GaAl2As3 (100) (I-4m2, no. 119), thickness t = 4.1 Å
functional: revPBE
IP: 5.29 eV

ZrO2 (100) (P4_2/nmc, no. 137), thickness t = 7.2 Å
functional: GGA-PBE
IP: 6.01 eV

YSc2InN4 (100) (I-4m2, no. 119), thickness t = 11.6 Å
functional: DFT-LDA
IP: 3.81 eV

BiSbSeTe2 (R3m, no. 160), 2D form, 3L
functional: HSE06 hybrid DFT
remark: doubtful
IP: 4.36 eV

GeSi2N4 (010) (P2_1/m, no. 11), thickness t = 7.4 Å
functional: PBE0@PBE
IP: 7.10 eV

HfSTe, sheet, under +2.4% of biaxial strain in its plane
functional: GGA-PBE
IP: 4.64 eV

SrCaTi2O6 (100) (I-42m, no. 121), thickness t = 10.9 Å
functional: PBE0
IP: 7.60 eV

romarchite (SnO), 2D form, 3L
functional: PBE+D3
IP: 4.27 eV
measured: SnO (P4/nmm): ionisation energy 4.65 eV (film, p-type, measured in air, photoelectron spectroscopy in air)